{"formula": "Sb in place of one Rh atom in the top plane of the Rh(100) surface", "xc": "rev-vdW-DF2", "height of Sb above the clean surface's top atoms [Å]": 0.35, "displacement of Sb from the lattice site [Å]": 0.35, "distance from Sb to the nearest Rh [Å]": 2.76, "Bader charge of Sb [e]": 0.45, "largest displacement of a host atom [Å]": 0.05}
{"formula": "non-crystalline Zn2SiO4", "case": "reaction Si-O + H2O → Si-OH + H-O of one molecule with one Si-O bond, at a representative 1.62 Å Si–O bond, with the attacked Si coordinated by 4 O, and the leaving O by 1 Si and 2 Zn at 120° and 141° to that bond", "xc": "PBE0-D3(BJ) on r2SCAN+rVV10 geometries", "remark": "a learned potential made the glass; the highest of 2 saddles; the attacked bond doesn't fully break", "calculated gap of the cell at Γ (at the transition state) [eV]": 4.97}
{"formula": "an O vacancy with 2 N in place of 2 O beside it near the interface of amorphous SiO2 on amorphous InGaZnO4", "case": "1.3 Å into the amorphous InGaZnO4 from interface 1", "xc": "HSE06", "remark": "one site in one model", "net spin moment (charge state -2) [μB]": 0.00}
{"formula": "Ge(110)-Cl surface", "case": "reaction P(SiH3)3(g) + Cl* → P(SiH3)2* + SiH3Cl(g) (exchange with a surface group; the two bonds swap partners) at a surface Ge atom, slab model with a 1.36 nm² lateral cell", "xc": "rev-vdW-DF2//r2SCAN+rVV10", "remark": "not checked against measurements; includes the strain of a crowded layer", "activation barrier (from the adsorbed state) [eV]": 2.11, "transition-state energy (relative to the separated reactants) [eV]": 1.64, "reverse barrier (from the adsorbed products) [eV]": 0.17}
{"formula": "the gas-phase ion-pair formation e⁻ + MgCl(OiPr) → Mg(OiPr)⁺ (rearranged) + Cl⁻ + e⁻", "xc": "B2GP-PLYP-D3(BJ)//ωB97X-D3(BJ)", "remark": "not checked against measurements", "thermochemical threshold energy at 0 K [eV]": 8.37}
{"formula": "AuCuSn", "sg": "I4/mmm", "xc": "LAK", "remark": "not checked against measurements", "product ρλ of resistivity and mean free path (constant mean free path, along a) [×10⁻¹⁶ Ω m²]": 9.46, "product ρλ of resistivity and mean free path (constant mean free path, along c) [×10⁻¹⁶ Ω m²]": 16.7, "product ρλ of resistivity and mean free path (constant mean free path, averaged over directions) [×10⁻¹⁶ Ω m²]": 11.1}
{"formula": "clean (0001) surface of ruthenium", "case": "reaction Ru(tmm)(CO)3 → Ru(tmm)(CO)2* + CO* (Ru(tmm)(CO)3 = tricarbonyl(trimethylenemethane)ruthenium) at a full inhibitor layer of 1-hexyne (bound by BuCCH → C6H9* + ½ H2; 6.3 per nm²), less one molecule per cell,, 1.57 nm² surface unit cell, gas-phase pressure of 10 Pa", "xc": "transition-state theory on rev-vdW-DF2//r2SCAN+rVV10", "remark": "not checked against measurements; from a constrained structure, not a true saddle; other bonds change too; the final products' energy is unknown; the top may be a constrained point on the way into the layer; with estimated vibrations", "log10 of the net rate per site in s⁻¹, ignoring competing reactions (150 °C)": -42.9, "log10 of the net rate per site in s⁻¹, ignoring competing reactions (250 °C)": -35.0, "log10 of the net rate per site in s⁻¹, ignoring competing reactions (350 °C)": -29.5}
{"formula": "bixbyite In2O3", "sg": "Ia-3", "case": "Zn on In's site, charge 0, spin 1/2, on the In site with 6 O at a mean 2.19 Å, about C2 symmetry, nucleus: O with 4 In at 2.18 to 2.26 Å, 2.92 Å from the atom with the most spin, mean of 2 alike", "xc": "HSE06", "remark": "a lower, rearranged state exists", "principal ¹⁷O hyperfine value (smallest in size) [MHz]": 3.75, "principal ¹⁷O hyperfine value (middle in size) [MHz]": 3.85, "principal ¹⁷O hyperfine value (largest in size) [MHz]": -10.3, "core-polarization part of the isotropic ¹⁷O hyperfine coupling [MHz]": 3.96}
{"formula": "amorphous InGaZnO4 (a-InGaZnO4)", "case": "In atom (bonded to 5 O; 2.64 Å from the defect) at an O vacancy holding two H (charge +2; as one H on metal and a hydroxyl; the missing O was bonded to 2 Ga and 1 Zn; nearest metals Ga at 2.0 Å, Zn at 2.1 Å, Ga at 2.5 Å, Ga at 3.1 Å and In at 3.4 Å)", "xc": "HSE06 on r2SCAN geometries", "remark": "such values missed their lab check, which had only other elements; a learned potential made the glass", "quadrupole coupling C_Q of ¹¹⁵In [MHz]": 214}
{"formula": "single K atom adsorbed on a suspended 2H-WSe2 monolayer", "xc": "r2SCAN+rVV10+SOC", "remark": "a shallow level, mostly set by the cell's size; depends on the cell's size; such values missed their lab check", "transition level above valence band (+1/0) [eV]": 1.07, "transition level below conduction band (+1/0) [eV]": 0.34, "transition level relative to the vacuum level (+1/0) [eV]": -4.02}
{"formula": "pristine (0001) facet of alpha-Al2O3", "case": "band of the rock of CH3 bonded to Si (mixed with the antisymmetric Si-C stretch of CH3 bonded to Si; the 2nd highest in wavenumber of 3 such; 2 modes per cell) at the reacting site after the step SiMe3(NMe2) → SiMe3* + NMe2*, computational cell 1.4 nm² in area", "xc": "r2SCAN+rVV10", "remark": "not checked against measurements; the product may have lower forms", "infrared intensity (per cell, field normal to the surface) [km/mol]": 0.8}
{"formula": "the gas-phase reaction SbMe2(vinyl) → SbMe2 + vinyl", "xc": "ωB97M(2)//PBE0-D3(BJ)", "remark": "not checked against measurements", "bond dissociation enthalpy at 298 K [kJ/mol]": 289.4}